Calculations on neutral antisite Al on the Pt sublattice (AlPt) (next to 1 Al, 2 Ge, 4 Pt and 4 Sc) in Sc2Pt4AlGe (#38) (24-atom cell, from the pure elements) with HSE06 (remark: doubtful: it includes the strain energy of another functional's geometry) yield a formation energy of 1.32 eV.
Calculations on a neutral Al vacancy (site 2 of 2) in InGaAlAs3 (C2) (36-atom cell, from the pure elements) with HSE06 (remark: doubtful: it includes the strain energy of another functional's geometry) yield a formation energy of 4.58 eV.